{"compound": "LaCu2InO4", "space_group": "C2/m", "method": "HSE03", "computed bandgap energy [eV]": 2.1}
{"compound": "AuIn2Sb2", "space_group": "P-1", "method": "PET-OMAD-S (machine-learned potential)", "volume per atom [Å3/atom]": 25}
{"compound": "CrReS6", "space_group": "P4/m", "system": "at 5 GPa", "method": "PET-OMAD-S (machine-learned potential)", "volume per atom [Å3/atom]": 18}
{"compound": "NbWV2Se8", "space_group": "Imm2", "method": "PBEsol", "D(E) averaged from about 0.4 eV below to about 0.4 eV above E_F [states/eV per atom]": 0.682}
{"compound": "In5AlP2As4", "space_group": "Pm", "system": "-1.6% biaxial strain in the (001) plane", "method": "PBE0", "computed bandgap energy [eV]": 1.6}
{"compound": "Cu5NiSn2", "space_group": "Pm", "method": "PET-OMat-S (machine-learned potential)", "Hill-averaged shear modulus G_H [GPa]": 45.79, "VRH-averaged elastic modulus E [GPa]": 121.4, "Poisson's ratio from the Hill-averaged bulk and shear moduli": 0.326, "polycrystalline longitudinal sound velocity [km/s]": 4.428, "transverse acoustic velocity v_T in polycrystalline form [km/s]": 2.252, "θ_D from elastic constants [K]": 310.9}
{"compound": "SiSn", "space_group": "P6_3mc", "method": "PBEsol", "ρ_calc [g cm⁻³]": 4.521, "mean NN distance [Å]": 2.593, "lattice parameter a [Å]": 4.228, "unit-cell edge length c [Å]": 6.964, "minimum distance from Sn to any other atom [Å]": 2.593}
{"compound": "WSeTe", "space_group": "P-6m2", "system": "+0.75% biaxial strain in the (0001) plane", "method": "PBE+D3(BJ)", "conduction-band effective mass [m_e]": 0.45}
{"compound": "BiSb3S6", "system": "sheet, +1% uniaxial strain in its plane, at right angles to a shortest lattice vector", "method": "PBE", "lattice parameter a [Å]": 3.862, "unit-cell parameter b [Å]": 20.63, "mean NN distance [Å]": 2.515, "thickness d from the bottommost to the topmost atom [Å]": 6.051, "minimum distance from Sb to its nearest neighbors [Å]": 2.438, "maximum distance from Sb to its first-shell neighbors [Å]": 2.888}
{"compound": "Rb2AgSbCl6", "space_group": "Fm-3m", "method": "r2SCAN+D3(BJ)", "conduction-band effective mass [m_e]": 0.36}
{"compound": "RuPtNi2Si4", "space_group": "Pm", "method": "LDA", "computed bandgap energy [eV]": 0.0}
{"compound": "Hf2Ag", "space_group": "I4/mmm", "method": "PBE", "volume per atom [Å3/atom]": 21}
{"compound": "Na2TaNbO6", "space_group": "R-3", "method": "SevenNet-l3i5 (machine-learned potential)", "bulk modulus [GPa]": 129}
{"compound": "GaVS4", "space_group": "Cmmm", "system": "at 5 GPa", "method": "PBEsol", "lattice parameter a [Å]": 7.766, "unit-cell parameter b [Å]": 8.062, "unit-cell edge length c [Å]": 3.364, "ρ_calc [g cm⁻³]": 3.925, "mean NN distance [Å]": 2.295, "maximum distance from Ga to its first-shell neighbors [Å]": 2.464}
{"compound": "BaScMn4O7", "space_group": "C2", "method": "PBE+U", "computed E_g sampled on the k-grid (possibly larger than the full-zone gap, set to 0 when less than 0.1 eV) [eV]": 0.15}
{"compound": "Ti3C2Ge", "space_group": "P6_3/mmc", "system": "-1.5% biaxial strain in the (0001) plane", "method": "PBEsol", "remark": "without LO-TO splitting", "ω_max(Γ) [cm^-1]": 695, "experimental value": "unstrained Ti3C2Ge (P63/mmc): highest zone-centre phonon 664 cm⁻¹ (highest Raman-active mode, A1g, Raman spectroscopy)"}
{"compound": "TiAu2", "space_group": "I4/mmm", "method": "PBE", "remark": "doubtful: it includes the strain energy of another functional's geometry", "enthalpy of formation [eV atom⁻¹]": -0.4}
{"compound": "Cd3HgTe4", "space_group": "R3m", "method": "rev-vdW-DF2", "enthalpy of formation [eV atom⁻¹]": -0.3}
{"compound": "WMoS4", "space_group": "P-6m2", "method": "PBE+D3(BJ)", "lowest optical phonon frequency at Γ (imaginary shown as negative) [cm^-1]": 33.86, "orientationally averaged electronic relative permittivity ε_r,∞": 12.18, "long-wavelength refractive index n_∞ averaged over polarisation directions": 3.489}
{"compound": "WMoTe4", "system": "two-dimensional (2D) nanosheet, +2% biaxial strain in its plane", "method": "revPBE", "hole eff. mass (directional harmonic avg.) [m_e]": 0.504}
{"compound": "WReTe4", "space_group": "P-6m2", "system": "at 6 GPa", "method": "r2SCAN+rVV10", "D(E) averaged from about 0.2 eV below to about 0.2 eV above E_F [states/eV per atom]": 0.537}
{"compound": "GeSi5N8", "space_group": "Pm", "system": "-1.5% biaxial strain in the (100) plane", "method": "HSE06@PBE", "computed bandgap energy [eV]": 5.8}
{"compound": "SbNbBi2Br2", "space_group": "P-6m2", "method": "PBE+D3(BJ)", "enthalpy of formation [eV atom⁻¹]": -0.1}
{"compound": "NbSiC2", "space_group": "P3m1", "method": "PBEsol", "enthalpy of formation [eV atom⁻¹]": 0.1}